{"formula": "tetragonal BaTiN2", "sg": "P4/nmm", "xc": "DFT-HSE06", "remark": "doubtful", "hole effective mass (harmonic mean over directions) [m₀]": 0.796}
{"formula": "orthorhombic La3CuGe3", "sg": "Imm2", "case": "-3% biaxial strain in the (001) plane", "xc": "DFT-HSE06", "remark": "without LO-TO splitting", "highest phonon wavenumber at q = 0 (without LO–TO splitting) [cm⁻¹]": 245}
{"formula": "Nb2B", "sg": "R3m", "xc": "SevenNet-l3i5 (machine-learned potential)", "cell volume per atom [Å³/atom]": 14.2}
{"formula": "orthorhombic MgHgCdS3", "sg": "Imm2", "xc": "r2SCAN+D3(BJ)-ATM", "hole effective mass (harmonic mean over directions) [m₀]": 0.416}
{"formula": "trigonal SrYAu2Ga2", "sg": "P-3m1", "xc": "DFT-r2SCAN", "density of states N(E) averaged over approximately E_F ± 0.2 eV [states/eV per atom]": 0.470}
{"formula": "cubic Ba3MgO4", "sg": "Pm-3m", "xc": "DFT-r2SCAN", "E_f [eV/atom]": -2.42}
{"formula": "2H-SiC", "case": "+2.4% shear strain between [11-20] and [1-100]", "xc": "GFN1-xTB (tight binding)", "computed min. direct gap [eV]": 4.152, "experiment": "unstrained SiC (cubic, F-43m): smallest direct gap = 6.0 eV (300 K)"}
{"formula": "trigonal CdO", "sg": "P3m1", "xc": "M08-HX", "computed min. direct gap [eV]": 3.824, "experiment": "CdO (rock salt, Fm-3m): smallest direct gap = 2.3 eV"}
{"formula": "orthorhombic TaCu", "sg": "Cmmm", "case": "on the lattice of TaAl", "xc": "DFT-PBEsol", "resistivity ρ at 300 K [uOhm cm]": 23.7}
{"formula": "rhombohedral CsSrF3", "sg": "R3c", "case": "on the lattice of CsBaF3", "xc": "DFT-r2SCAN", "remark": "without LO-TO splitting", "highest phonon wavenumber at q = 0 (without LO–TO splitting) [cm⁻¹]": 349}
{"formula": "LiZrNO", "sg": "P-6m2", "xc": "DFT-PBEsol", "E_f [eV/atom]": -2.14}
{"formula": "tetragonal WPtAg", "sg": "P4/nmm", "case": "-1.2% biaxial strain in the (001) plane", "xc": "DFT-HSE06", "computed band gap [eV]": 0.00}